formula  symmetry  method  result
Al3Zr3C5  P63/mmc, #194  r²SCAN  average Bader volume per Zr atom 11.7 Å^3; average Bader volume per Al atom 4.2 Å^3; average Bader volume per C atom 17.3 Å^3
Sr3Zn2  P4/mbm  r²SCAN  average Bader volume per Sr atom 29.3 Å^3; average Bader volume per Zn atom 43.7 Å^3